First-principles data

OFR2 predicts that Hf2SnS4Se2 [P3m1] (at 0.5 GPa) has a hole mass (harmonic mean over directions) of 0.332 m_e.
r2SCAN gives Al6BAs7 [R3m] a hole mass (harmonic mean over directions) of 0.229 m_e.
rev-vdW-DF2 gives WSI4 [P-1] (remark: doubtful) a hole mass (harmonic mean over directions) of 0.982 m_e.
SCAN predicts that Mg4CdSnS6 [P2/m] has a hole mass (harmonic mean over directions) of 0.586 m_e.